Formula	Symmetry	System	Functional	Remark	Result
Pd	Fm-3m	F trapped at a vacancy, F next to 12 Pd, including the vacancy's formation, F taken from HF with release of H2	r2SCAN+rVV10 on rescaled r2SCAN geometries	not checked against measurements; run without spin, though r2SCAN would give the crystal moments	solution energy (without zero-point energy) 2.68 eV; solution energy (with zero-point energy from r2SCAN) 2.58 eV
MeOH adsorbed on bare Ge(111), with adatoms and rest atoms (2×2)	-	coverage 0.60 per nm², intact	r2SCAN+rVV10	this method missed its lab check	adsorption energy (negative if bound) -0.41 eV
hexagonal La2O3	P-3m1	La-site Au	HSE	-	distance from the Au atom to its nearest neighbour, O (charge +4) 2.04 Å; displacement of the Au atom from the lattice site (charge +4) 0.21 Å; distance from the Au atom to its nearest neighbour, O (charge +3) 1.98 Å; displacement of the Au atom from the lattice site (charge +3) 1.11 Å; distance from the Au atom to its nearest neighbour, O (charge +2) 1.98 Å; displacement of the Au atom from the lattice site (charge +2) 1.09 Å
Mo	Im-3m	(100) cleavage through a layer of substitutional P on Mo sites, 2.52 P atoms/nm² (1 per 4 primitive surface cells), charge-neutral supercell, cleaved between atomic layers 1.58 Å apart	r2SCAN+rVV10 on r2SCAN geometries	not checked against measurements; r2SCAN probably overstates the clean faces' magnetism	change in the rigid work of separation per P atom (from the pure crystal's) -2.34 eV; peak traction (in rigid separation, estimated at r2SCAN's peak opening) 40.6 GPa; relative change in the peak traction (from the pure crystal's, estimated at r2SCAN's peak opening) -8.9 %
gaseous SiH3(NH2)	-	name: aminosilane	binary-encounter-Bethe (BEB) theory on Hartree-Fock orbitals with an ωB97M-V threshold	this method missed its lab check	peak total electron-impact ionization cross section 6.85 Å²
a-Hf0.5Zr0.5O2/a-SiO2 stack	-	Zr atom (bonded to 6 O at 2.03 to 2.44 Å; 2.1 Å from the defect's centre; 4.8 Å into the amorphous Hf0.5Zr0.5O2 from the other interface) at an O vacancy (charge 0; 5.6 Å into the amorphous Hf0.5Zr0.5O2 from the interface) in a stack	PBEsol ΔSCF on HSE06 geometries	atoms' shifts narrowly missed their lab check; one small model of the interface; includes a wider rearrangement of the stack	core-level Zr 3d binding-energy shift (relative to the same atom without the defect) -1.17 eV; initial-state part of the Zr 3d shift (relative to the same atom without the defect) -0.47 eV; final-state (screening) part of the Zr 3d shift (relative to the same atom without the defect) -0.70 eV
amorphous In-Ga-Zn oxide (In:Ga:Zn = 3:2:1)	-	O atom (bonded to 1 In, 1 Ga and 1 Zn; 3.46 Å from the defect) at interstitial H (charge -1; as H on metal; nearest metals Ga at 1.5 Å, In at 2.3 Å, Ga at 3.4 Å, Ga at 3.7 Å and Zn at 3.8 Å)	HSE06 on r2SCAN geometries	such values missed their lab check; a learned potential made the glass; usually not the lowest form at this charge; includes a lasting rearrangement of the glass	quadrupole coupling C_Q of ¹⁷O 6.36 MHz
alpha-quartz SiO2	P3221	Si-site Hf paired with the O vacancy, charge state +2	r²SCAN	-	Bader charge of O (one atom 2.4 Å from the defect's centre) -1.38 e; Bader charge of O (one atom 2.7 Å from the defect's centre, the lower in value of 2 sorts there) -1.60 e; Bader charge of O (one atom 2.7 Å from the defect's centre, the higher in value of 2 sorts there) -1.40 e; Bader charge of Si (one atom 2.9 Å from the defect's centre) 3.21 e; Bader charge of O (one atom 2.9 Å from the defect's centre) -1.60 e; Bader charge of O (one atom 3.0 Å from the defect's centre) -1.39 e